Calculated properties

Co at the coincidence interface of Cu(111) with Al-terminated wurtzite AlN(0001), one solute atom per 0.72 nm², matched at 13:9 surface cells, rotated by 13.9°, AlN strained by -2.2% and -2.2% / DFT-r2SCAN (remark: not checked against measurements; an idealized interface, with no sites tried inside the AlN; the host has moments that may be an artifact; the conductor would break within itself first; includes a transfer of charge that parted faces wouldn't have) / free-surface segregation energy from a substitutional site in bulk Cu (negative if bound) (solute on the AlN fracture surface): 0.51 eV
Ru at the Ta-terminated Cu(111)/B1-TaN(111) coincidence interface, one solute atom per 0.72 nm², matched at 13:9 surface cells, rotated by 13.9°, TaN strained by -2.3% and -2.3% / DFT-r2SCAN (remark: not checked against measurements; an idealized interface, with no sites tried inside the TaN; the partner has distorted; the conductor would break within itself first) / free-surface segregation energy from a substitutional site in bulk Cu (negative if bound) (solute on the Cu fracture surface): 0.11 eV
F at the Cu(111)/3C-SiC(111) coincidence interface with Si-terminated SiC, one solute atom per 0.72 nm², matched at 13:9 surface cells, rotated by 13.9°, SiC strained by -1.4% and -1.4% / DFT-r2SCAN (remark: not checked against measurements; an idealized interface, with no sites tried inside the SiC; the conductor would break within itself first; includes a transfer of charge that parted faces wouldn't have) / free-surface segregation energy from a substitutional site in bulk Cu (negative if bound) (solute on the SiC fracture surface): -4.99 eV
Mg at the Σ11 (332)[1-10] symmetric tilt grain boundary of fcc Cu, one solute atom per 1.20 nm² / DFT-r2SCAN (remark: not checked against measurements) / free-surface segregation energy from a substitutional site in bulk Cu (negative if bound) (solute at its most stable site on either fracture surface): -0.75 eV
Sb at the Cu(111)/Ta2N(0001) coincidence interface (trigonal Ta2N, Ta-terminated), one solute atom per 0.72 nm², matched at 13:9 surface cells, rotated by 13.9°, Ta2N strained by -1.2% and -1.2% / DFT-r2SCAN (remark: not checked against measurements; an idealized interface, with no sites tried inside the Ta2N; the conductor would break within itself first) / free-surface segregation energy from a substitutional site in bulk Cu (negative if bound) (solute on the Cu fracture surface): -1.95 eV
Ti at the Cu/α-Al2O3 coincidence phase boundary, (111) plane of Cu against the O-terminated (0001) plane of α-Al2O3, one solute atom per 0.72 nm², matched at 13:4 surface cells, rotated by 13.9°, Al2O3 strained by -4.2% and -4.2% / DFT-r2SCAN (remark: not checked against measurements; an idealized interface, with no sites tried inside the Al2O3; a lower, rearranged form isn't counted; may depend strongly on the coverage; the host has moments that may be an artifact; the fracture surfaces are metastable; the conductor would break within itself first; the bare oxygen-rich face may have a lower form) / free-surface segregation energy from a substitutional site in bulk Cu (negative if bound) (solute on the Cu fracture surface): -0.69 eV
Y segregant at the N-terminated Cu(111)/TiN(111) coincidence interface, one solute atom per 0.66 nm², matched at 4:3 surface cells, rotated by 30°, TiN strained by -2.4% and -2.4% / DFT-r2SCAN (remark: not checked against measurements; an idealized interface, with no sites tried inside the TiN; may depend strongly on the coverage; the two sides sheared, so it depends on the coverage) / free-surface segregation energy from a substitutional site in bulk Cu (negative if bound) (solute on the TiN fracture surface): -5.62 eV